Formula & Case & Functional & Remark & Stable charge state q for all Fermi levels in the 4H-SiC gap [e] \\
\hline
a Si dangling bond (backed by three C) with added NH2 near the interface of nitrided SiO2 on the polar faces of 4H-SiC & 0.7 Å into the 4H-SiC from interface 1, the Si face, (0001), of 4H-SiC against nitrided SiO2 & r2SCAN meta-GGA & one site in one model; shallow levels aren't counted; a lower structure may be missing; its depth differs with its charge & 0.00 \\